Computed values

Q: What does HSEsol give for Ti$_2$Co$_2$Cu (P4/mbm)?
A: The theoretical E$_g$ is 0.0 eV.

Q: What does PET-OMat-S (machine-learned potential) give for MgTiNi$_2$Bi$_2$ (I-42d)?
A: The bulk modulus is 87 GPa.

Q: What does LDA give for Pd$_4$Cu$_3$Ga$_2$ (P-3m1)?
A: The theoretical E$_g$ is 0.0 eV.

Q: What does PBEsol give for SrPdZn (Pnma)?
A: The electronic density of states near the Fermi level (within about 0.4 eV) is 0.408 states/eV per atom, the Voigt–Reuss–Hill shear modulus is 24.89 GPa, the VRH Young's modulus is 65.83 GPa, the VRH Poisson's ratio is 0.322, the isotropic aggregate V$_P$ is 3.772 km s⁻¹ and the transverse sound velocity v$_t$ of the polycrystalline aggregate is 1.931 km s⁻¹.

Task: estimate the r2SCAN result for Ba$_2$CuN$_2$ (I4/mmm).
Answer: lattice parameter a 4.054 Å and c lattice constant 12.99 Å

Q: What does PBEsol give for a Cr atom occupying a vanadium lattice site in Cr3Si-type V$_3$Au (1 in 24)?
A: The ΔE$_{sub}$ is 0.4 eV.

Q: What does HSE06 give for the (100) surface of Li2TlMnBr6 (P-1) (5.2 Å film) (remark: doubtful: the cells may differ in a second way, such as a distortion that only some of them made, so their differences needn't come from the stated change)?
A: The theoretical E$_g$ is 0.7 eV.

Task: estimate the r2SCAN result for a neutral vacancy on the Fe sublattice (site 2 of 4) in rhombohedral Y$_2$Fe$_{17}$N$_3$ (R-3m) (44-atom cell).
Answer: electronic density of states near the Fermi level (within about 0.4 eV) 0.514 states/eV per atom, spin polarization ratio near the Fermi energy -26.00 %, cell spin magnetic moment 85.97 μB and highest spin moment of any atom 3.000 μB